Calculated properties

[RPBE ΔSCF on r²SCAN+rVV10 geometries] clean (110) surface of RuAl, surface Ru atom (bonded to 6 Al and 4 Ru, and to Cl of the adsorbate; level with the adsorbate-free surface's top heavy atom; one of 2 alike) beside intact adsorbed MoO2Cl2, coverage = 1.00/nm2 (remark: its lab check passed, but had no case like this; partly dissociated, with a bond stretched by over 18%; at best metastable, as a reacted form is lower): Ru 3d5/2 core-level shift with respect to the substrate line = -0.10 eV